La2Zn6Sn2Ge in Amm2 was studied in PET-OMat-S (machine-learned potential), where its highest phonon frequency at q = 0 for the cell used in the calculation equals 223.3 cm-1 and its alloy formation enthalpy from the P-62m parent compounds La2Zn6Ge3 and La2Zn6Sn3 equals 6.912 meV atom⁻¹. The V_Si[0] defect (next to 1 Ge and 3 Sn) in ordered Si0.5Ge0.25Sn0.25 in P3m1 (36-atom cell) was studied in DFT (PBEsol) (remark: doubtful), where its total magnetization of the cell equals 0.002 μB. The Ga_Hg defect (site 2 of 2) in ordered Cd0.25Hg0.75Se in P-42m (under -0.5% of biaxial strain in the (001) plane, 1 in 12) was studied in DFT (PBEsol), where its lattice constant a equals 6.102 angstrom, its unit-cell parameter c equals 6.153 angstrom, its average of the 4 shortest interatomic distances from the doping site equals 2.460 angstrom and its lattice volume change on a per-atom basis equals -0.402 %. HfGeSi4N8 in Pm was studied in DFT (PBEsol), where its average electron effective mass equals 0.54 m₀. The Si_Ge[0] defect (site 2 of 2) in Ge2SiN4 in Cc (28-atom cell, from the pure elements) was studied in DFT-LDA (remark: doubtful: it includes the strain energy of another functional's geometry), where its energy of formation equals -2.0 eV. Within PBE+D3(BJ), the Sb_Ti defect in TiMoS2Se2 in P-6m2 (1 in 4) is found to have an energy of substitution of 4.2 eV. antiperovskite Co3InN was studied in HSE06 hybrid DFT, where its maximum spin magnetic moment on a single atom equals 1.066 μB. InGa4As3Sb2 in Cm was studied in MACE-MPA-0 (machine-learned potential), where its cell volume per atom equals 27 Å³/atom. Within DFT (PBE), PtPdZn2(110) in Cmcm (10.4 Å film) (remark: doubtful) is found to have an electronic DOS in a window of about ±0.2 eV centered on the Fermi energy of 0.344 states/eV per atom. Sr2HfTiO6 in P4mm was studied in DFT (PBEsol), where its cell volume per atom equals 13 Å³/atom. The Sn_i[0] defect in ordered Sn0.0625Ge0.0625Si0.875 in P-42m (32-atom cell) was studied in DFT (PBEsol), where its displacement d_max of the most displaced host atom equals 2.299 angstrom. Within r2SCAN meta-GGA, the Ga_Si defect (site 2 of 4) in Zr2TiPdSi4 in Pm (6.25% Ga) is found to have a lattice constant a of 5.034 angstrom, a length of lattice vector b of 3.728 angstrom, a unit-cell parameter c of 7.181 angstrom, an average of the 9 shortest interatomic distances from the doping site of 2.749 angstrom and a lattice volume change on a per-atom basis of 0.204 %.